Calculated properties

r²SCAN+rVV10 gives an unsupported 8-cation-layer ZrO2 (001) slab cleaved from the antipolar Pbca phase (indexed on a 10.1 × 5.3 × 5.1 Å cell, bare) (remark: this method missed its lab check) a (d_1,2 − d_bulk)/d_bulk for cation planes numbered from the surface (mean over both sides of the slab) of -1.5 %, a (d_2,3 − d_bulk)/d_bulk for cation planes numbered from the surface (mean over both sides of the slab) of 0.0 %, a (d_3,4 − d_bulk)/d_bulk for cation planes numbered from the surface (mean over both sides of the slab) of -0.1 % and a (d_4,5 − d_bulk)/d_bulk for cation planes numbered from the surface (mean over both sides of the slab) of -0.1 %.